First-principles data

[PBE+U] Mn8 O17 Rb2 in No. 12: magnetic moment per atom = 0.9 Bohr magnetons per atom
[PBEsol] Al3 Mn1 in No. 221: magnetic moment per atom = 0.5 Bohr magnetons per atom